Crystal  Symmetry  System  Functional  Remark  Result
TiSi  Pnma, orthorhombic  migration of the gold interstitial, axes b < c < a  PBEsol on r²SCAN geometries  not checked against measurements  Em along [010] 2.11 eV; migration barrier in all three dimensions 2.47 eV; solution energy at the highest saddle point, relative to bulk Au 6.28 eV; relative energy of the true interstitial configuration, referenced to the most stable configuration with the atom on a host site 0.51 eV; migration barrier for purely interstitial diffusion, without occupying a host lattice site 1.60 eV
Si  -  chromium interstitial defect paired with substitutional boron (Cr_i–B_Si), charge +1, Cs but nearly C3v symmetry, local vibrational mode: the 2nd highest of 2  HSE06 at r²SCAN's lattice  -  harmonic vibrational frequency (64-site supercell, single k-point) 555 cm⁻¹
Y on Ru's site in amorphous Ru80P20  -  mean over sites  PBEsol on r²SCAN geometries  the same calculation in r2SCAN missed its lab check; a learned potential made the glass; only 1 site gave a value; sites were chosen for an easy hop of the host's atom  Q − Q_self for the vacancy hop, with Ru as the self-diffusing atom (barrier difference less binding) -0.44 eV
reaction Ru(C2H5)Cp(CO)2* → Ru(C2H5)Cp(CO)* + CO* on Ru(0001) precovered with 10.1 O per nm²  -  lateral cell area: 1.59 nm²  RPBE//rev-vdW-DF2  the reactant is unbound in this method, so this means little  energy barrier for the surface reaction from the adsorbed initial state 0.15 eV
InGaZnO4 in the amorphous phase  -  Ga atom (bonded to 4 O; 2.80 Å from the defect) at an O vacancy holding one H (charge -1; as H on metal; the missing O was bonded to 1 In, 2 Ga and 1 Zn; nearest metals Ga at 1.5 Å, Zn at 1.7 Å, In at 2.4 Å, Ga at 2.5 Å and Ga at 2.9 Å)  DFT-r2SCAN  such values missed their lab check; a learned potential made the glass; it may ionize in a larger cell; metals trap two of the electrons, and in HSE06 such forms are almost never as stable as charge +1  ⁷¹Ga quadrupolar coupling constant C_Q -13.2 MHz; η (EFG) 0.78
As vacancy–H complex in the interface region of Al2O3 on the In-terminated (001) surface of InAs  -  d = 2.0 Å into InAs, measured from interface 1 (Al2O3 on the upper, cation-terminated (001) face of InAs)  TASK  one site in one model; shallow levels aren't counted; the passivant doesn't stay bonded at the defect; includes a wider rearrangement of the stack; its depth differs with its charge  charge state with minimum formation energy at the InAs VBM 2 e; thermodynamically stable charge state at EF = E_CBM in InAs -2 e
zero-bias MIM junction of FE HfO2(001) (Pca2_1) with W(110) on both sides  -  8 cation planes thick, bcc W strained to fit the film, abrupt single-domain model, polarization counted from cubic fluorite, with 1/2 O removed and 1/2 N added for each outermost cation at its top interface  TASK on r²SCAN+rVV10 geometries  not checked against measurements; such voltages were far off in lab checks, mostly with the wrong sign  Vbi at D = 0 (top electron barrier minus bottom) -0.48 V
reaction Pt(CH3)3(Cp)* → Pt(cyclo[CCHCHCHCH])(CH3)3* + H* on Si-terminated PtSi(011) (axes b < a < c) precovered with 5.7 Cl per nm²  -  lateral cell area: 1.58 nm²  r²SCAN+rVV10//rev-vdW-DF2  the same calculation in rev-vdW-DF2 missed its lab check on clean surfaces' barriers; the surface itself rearranges; the layer rearranges into a higher form than its reference, and a lower one may exist  energy barrier for the surface reaction from the adsorbed initial state 1.34 eV; transition-state energy relative to the gas-phase reactant 0.85 eV